Simulation summary

The (0001) surface of GaAlO3 in R-3 (13.3 Å film) was studied in HSE06@PBE, where its ionization energy equals 7.9 eV.

A film with its surfaces parallel to the (101̄0) planes of ZnTe (roughly 7 Å in thickness, outermost Te sites occupied by Se) was studied in PBE+D3(BJ), where its electron affinity χ equals 3.8 eV.

Within AM05, orthorhombic CoNiGeSi in Pmn2₁, No. 31 is found to have a calculated bandgap of 0.0 eV.

Within PBEsol+D3, a nanosheet of 1T-SnSe₂ in P3̄m1, No. 164 (1-layer slab) is found to have an electron affinity χ of 5.2 eV. In experiments on SnSe2 (P-3m1), the electron affinity is 5.18 eV (n-type).